At the r²SCAN level, a v_Si-O_i pair in 4H-SiC (space group P6_3mc, No. 186) (on the hexagonal site of Si, net spin 0 μB at charge 0 and 1 μB at charge -1) (remark: the same atoms are lower as another defect; the spin is unsure; may be a broken-symmetry spin state) shows a ΔQ (0/-1) of 1.39 amu^½ Å and a largest shift in atomic position between the relaxed 0 and -1 charge states of 0.29 Å.